DFT results

At the PBE level, ordered In₀.₅Al₀.₅P₀.₅As₀.₅ in Pmm2 shows an E_form of -0.38 eV per atom. At the PBEsol level, WSnO₅ in Pmc2₁ shows an E_form of -1.83 eV per atom.